{"compound": "Zr3IrC", "space_group": "Cmcm", "method": "DFT-r2SCAN", "field gradient Vzz (Ir) [×10²¹ V/m²]": 28.6, "field gradient's asymmetry (Ir)": 0.54, "quadrupole coupling size (Ir) [MHz]": 564, "highest NQR line (Ir) [MHz]": 295}
{"compound": "19H-silicon carbide", "system": "n-type carriers", "method": "r²SCAN + spin-orbit coupling", "Seebeck coefficient at 900 K (doping 1e+18 per cm³) [μV/K]": -614, "Seebeck coefficient at 900 K (doping 1e+19 per cm³) [μV/K]": -416, "Seebeck coefficient at 900 K (doping 1e+20 per cm³) [μV/K]": -226, "Seebeck coefficient at 900 K (doping 1e+21 per cm³) [μV/K]": -84}
{"compound": "SrSO3", "space_group": "P21/m", "system": "at 600 K", "method": "DFT-r2SCAN", "four phonon percent of heat carrying phonons scattering": 24, "tunnelling percent of conductivity": 21}
{"compound": "VTe2", "space_group": "C2/m", "method": "DFT-r2SCAN", "Curie temperature [K]": 287}
{"compound": "Sr8Zn2In", "space_group": "C2/m", "method": "DFT-r2SCAN", "quadrupole coupling size (In) [MHz]": 32.1, "highest NQR line (In) [MHz]": 5.30}
{"compound": "ZrNi4P2", "space_group": "P42/mnm", "method": "DFT-r2SCAN", "permittivity at 633 nm (ε1)": -0.39}
{"compound": "Ca5Ge2P", "space_group": "I4/mcm", "method": "DFT-r2SCAN", "magnetic moment [μB per atom]": 0.00}
{"compound": "monoclinic BaGeS2", "space_group": "P2_1/c", "system": "n-type carriers", "method": "HSE06 + spin-orbit coupling", "highest power factor over relaxation time (with a coefficient of at least 100 microvolt per K, 300 K) [×10¹⁰ W/(m K² s)]": 8.9}
{"compound": "orthorhombic Ni2S2Y7", "space_group": "Imm2", "method": "DFT-r2SCAN", "field gradient's asymmetry (Ni)": 0.49}
{"compound": "Sr2PdAuN", "space_group": "P4/mmm", "method": "DFT-r2SCAN", "quadrupole coupling size (Au) [MHz]": 107, "highest NQR line (Au) [MHz]": 53.3}
{"compound": "monoclinic Ba3Pt2Sn4", "space_group": "C2/m", "method": "DFT-r2SCAN", "field gradient Vzz (Pt) [×10²¹ V/m²]": 20.0, "field gradient's asymmetry (Pt)": 0.52}
{"compound": "monoclinic titanium difluoride (TiF2)", "space_group": "Pc", "method": "r²SCAN+U+rVV10", "electrons per atom (filled shells, Ti 3d)": 2.5, "band centre from the valence band top (filled shells, Ti 3d) [eV]": -2.09, "electrons per atom (filled shells, F 2p)": 5.6, "band centre from the valence band top (filled shells, F 2p) [eV]": -7.03}